First-principles data

[r2SCAN] CoMnTaTi in F-43m: density of states at the Fermi energy including spin-orbit interaction = 0.52 per eV per atom, E_coh (SOC) = 5.23 eV atom⁻¹
[r²SCAN+rVV10] Y2P in R-3m: reflectance at a wavelength of 450 nm = 33 %, reflectance at a wavelength of 550 nm = 26 %, reflectance at a wavelength of 633 nm = 33 %, reflectance at a wavelength of 650 nm = 37 %